vacant O site with 2 neighboring Hf exchanged for 2 La near the boundary between an amorphous HfO2 film and the underlying amorphous SiO2, 2.7 Å into the amorphous HfO2 from interface 1; TASK (remark: one site in one model; shallow levels aren't counted; includes a wider rearrangement of the stack); stable charge state q at EF = EV (amorphous HfO2) 2 e; stable charge q with the Fermi energy at the amorphous HfO2 conduction-band edge -2 e